Calculations on the (110) facet of RuIrNiCu (space group No. 25) (4.4 Å thick) with PBE yield an average nearest-neighbor distance ⟨dNN⟩ of 2.530 Å, a slab thickness between the outermost nuclei of 2.334 Å and a minimum atomic pair distance r_min of 2.491 Å.
Calculations on the (001) facet of bct indium metal (13.6 Å thick) with PBEsol yield an average nearest-neighbor distance ⟨dNN⟩ of 3.270 Å and a slab thickness between the outermost nuclei of 11.32 Å.
With PBEsol, we obtain for the (112̄0) facet of rhombohedral lithium metaniobate (space group No. 161) (7.7 Å thick) an average nearest-neighbor distance ⟨dNN⟩ of 1.877 Å, a slab thickness between the outermost nuclei of 7.945 Å and a minimum atomic pair distance r_min of 1.758 Å.
Calculations on the (001) facet of Pd₂GeSi (space group No. 11) (6.3 Å thick) with PBE yield an average nearest-neighbor distance ⟨dNN⟩ of 2.454 Å, a slab thickness between the outermost nuclei of 5.228 Å and a minimum atomic pair distance r_min of 2.417 Å.
Calculations on the (112̄0) facet of PbCdSTe (space group No. 160) (4.3 Å thick) with PBE yield an average nearest-neighbor distance ⟨dNN⟩ of 2.613 Å, a slab thickness between the outermost nuclei of 2.856 Å and a minimum atomic pair distance r_min of 2.481 Å.
Calculations on a free-standing 2D crystal of MgCuClBr₃ (space group No. 8) (1 monolayer) with PBE+D3(BJ) yield an average nearest-neighbor distance ⟨dNN⟩ of 2.490 Å, a vertical height h between the lowest and highest atoms of 3.052 Å, a cell length a of 3.600 Å and a b of 6.644 Å.
Calculations on the (0001) facet of corundum-type diindium trioxide (space group No. 167) (4.9 Å thick) with r2SCAN yield an average nearest-neighbor distance ⟨dNN⟩ of 2.031 Å, a slab thickness between the outermost nuclei of 3.182 Å and a minimum atomic pair distance r_min of 1.998 Å.
Calculations on a slab model of the (100) surface of germanium(II) telluride (approx. thickness 12 Å, Cd instead of the outermost Ge) with LDA yield an average nearest-neighbor distance ⟨dNN⟩ of 2.854 Å, a vertical height h between the lowest and highest atoms of 9.166 Å and a dNN between a substituted site and the rest of the film of 2.846 Å.